Simulation summary

Within r2SCAN on r2SCAN+rVV10 geometries, a C atom (in C7H19HfN2O; bonded to 3 H and N; 3.1 Å above the adsorbate-free surface's top heavy atom) of the adsorbed product of the step O-Hf(NEtMe)3* + MeOH → O-Hf(NEtMe)2(OMe)* + HNEtMe (earlier: Hf(NEtMe)4 binds at O-H and loses NEtMe as HNEtMe) on α-cristobalite SiO₂(101) slab with single (Q3) silanols at a coverage of 4.9 nm⁻² (surface coverage 0.61 nm⁻²) (remark: the product may have lower forms) is found to have a Bader atomic charge q(C) in the electronic ground state of 0.34 e, an atoms-in-molecules (AIM) charge on C with the core vacancy present and its charge counted of -0.76 e and a Bader electrons gained by the adsorbate upon core-hole creation (overestimates the charge transfer) of 0.09.